{"compound": "tetragonal TiSn2", "space_group": "I4/mmm", "method": "r²SCAN", "E_form [eV/atom]": 0.0}
{"compound": "CsCeCdSe3", "space_group": "Cmcm", "method": "r2SCAN+rVV10", "E_form [eV/atom]": -1.6}